formula	case	theory	remark	result
gaseous ZnCl(Me-amd)	name: chloro(N,N'-dimethylacetamidinato)zinc	binary-encounter-Bethe (BEB) theory on Hartree-Fock orbitals with an ωB97M-V threshold	this method missed its lab check	total electron-impact ionization cross section at the peak 19.3 Å²
(111)-oriented CaF2 surface	ligand transfer F* + Hacac → acac* + HF, which hands acac to a top Ca atom (originally bonded to 7 F), 1.52 nm² cell	r²SCAN+rVV10	-	ZPE correction to the activation energy from the adsorbed state -0.08 eV; difference in zero-point vibrational energy between the transition state and the separated reactants -0.03 eV; zero-point correction to the adsorption energy before reaction 0.05 eV; zero-point energy correction to the reaction energy, from separated reactants to separated products -0.07 eV